Q: What does binary-encounter-Bethe (BEB) theory on Hartree-Fock orbitals with an ωB97M-V threshold give for gaseous GeMe(NMe2) (name: (dimethylamido)(methyl)germanium) (remark: not checked against measurements)?
A: The ⟨σ_ion v⟩ for Maxwellian electrons at kT_e = 2 eV is 6.9e-16 m³/s, the ⟨σ_ion v⟩ for Maxwellian electrons at kT_e = 3 eV is 4.3e-15 m³/s, the ⟨σ_ion v⟩ for Maxwellian electrons at kT_e = 5 eV is 2.3e-14 m³/s and the ⟨σ_ion v⟩ for Maxwellian electrons at kT_e = 10 eV is 1.1e-13 m³/s.

Q: What does GGA-PBEsol give for pseudomorphic Al on Re(0001) (remark: the same calculation in r2SCAN+rVV10 missed its lab check on wetting)?
A: The energy per atom to add ML 1, referenced to strain-free bulk metal (negative if wetting) is -0.94 eV, the ΔE per atom for adding monolayer 2 from unstrained bulk metal is -0.11 eV, the ΔE per atom for adding monolayer 3 from unstrained bulk metal is 0.07 eV, the Δγ = (E_ML/sub − E_sub − N E_bulk)/A is -2.30 J m⁻², the binding energy per atom of the first monolayer relative to free atoms (positive = bound) is 4.75 eV and the burial energy per atom of the first monolayer, below the substrate's top layer is 0.87 eV.